Computed values

## β-Si3N4 (P63/m, no. 176), rhenium substitutional on silicon (ReSi), charge +2, spin 1/2, about Cs symmetry, nucleus: Si with 4 N at 1.70 to 1.80 Å, 3.09 Å from the atom with the most spin, mean of 2 alike
PBEsol on HSE06 geometries results
remark: the isotropic part lacks core polarization
²⁹Si a_iso: -27.7 MHz
²⁹Si anisotropic hyperfine parameter b (with A∥ = a + 2b): -1.87 MHz

## 3C-SiC, zinc substitutional on silicon (ZnSi), 3C polytype, charge 0, spin 1, about C3v symmetry, nucleus: Si with 4 C at 1.85 to 1.89 Å, 1.85 Å from the atom with the most spin, mean of 3 alike
PBEsol on HSE06 geometries results
remark: the isotropic part lacks core polarization
²⁹Si a_iso: 7.07 MHz
²⁹Si anisotropic hyperfine parameter b (with A∥ = a + 2b): 0.16 MHz

## diamond cubic Si (Fd-3m), As on Si's site next to S on Si's site, charge 0, spin 1/2, about Cs symmetry, nucleus: Si with 1 S at 2.28 Å and 3 Si at 2.33 to 2.36 Å, 3.95 Å from the atom with the most spin
DD-PBE0 on HSE06 geometries results
remark: the cell is far too small for this state; the isotropic part lacks core polarization
²⁹Si a_iso: -20.5 MHz
²⁹Si anisotropic hyperfine parameter b (with A∥ = a + 2b): -7.59 MHz

## hafnon (HfSiO4), titanium–boron defect pair (TiHf–BSi), charge 0, spin 1/2, about Cs symmetry, nucleus: Si with 4 O at 1.62 to 1.64 Å, 3.14 Å from the atom with the most spin
DFT-HSE06 results
remark: a lower, rearranged state exists; the isotropic part lacks core polarization
²⁹Si a_iso: 1.44 MHz
²⁹Si anisotropic hyperfine parameter b (with A∥ = a + 2b): -0.41 MHz

## alpha-quartz SiO2 (P3221, no. 154), tin–aluminum defect pair (SnSi–AlSi), charge 0, spin 1/2, about C1 symmetry, nucleus: Si with 4 O at 1.60 to 1.62 Å, 4.62 Å from the atom with the most spin
r2SCAN on HSE06 geometries results
remark: HSE06, which gave the structure, may spread the hole too far; the isotropic part lacks core polarization
²⁹Si a_iso: 0.75 MHz
²⁹Si anisotropic hyperfine parameter b (with A∥ = a + 2b): -0.10 MHz

## sinoite (Si2N2O), carbon–carbon defect pair (CN–CN), charge -1, spin 1/2, about C1 symmetry, nucleus: Si with 1 O at 1.64 Å, 2 N at 1.72 to 1.73 Å and 1 C at 1.79 Å, 1.79 Å from the atom with the most spin
DFT-HSE06 results
remark: the isotropic part lacks core polarization
²⁹Si a_iso: 32.3 MHz
²⁹Si anisotropic hyperfine parameter b (with A∥ = a + 2b): -1.46 MHz

## zircon (ZrSiO4), aluminum substitutional on silicon (AlSi), charge +1, spin 1, about C2 symmetry, nucleus: Si with 4 O at 1.62 to 1.63 Å, 3.28 Å from the atom with the most spin, mean of 2 alike
DFT-HSE06 results
remark: a lower, rearranged state exists; the isotropic part lacks core polarization
²⁹Si a_iso: 1.75 MHz
²⁹Si anisotropic hyperfine parameter b (with A∥ = a + 2b): -0.21 MHz

## h-BN (P63/mmc), Be on B's site next to Si on B's site, at the measured lattice, charge -1, spin 1/2, about C1 symmetry, nucleus: Si with 3 N at 1.66 to 1.70 Å, part of the defect and with the most spin
DD-PBE0 on HSE06 geometries results
remark: this charge is never the stable one; the isotropic part lacks core polarization
²⁹Si a_iso: -688 MHz
²⁹Si anisotropic hyperfine parameter b (with A∥ = a + 2b): -58.1 MHz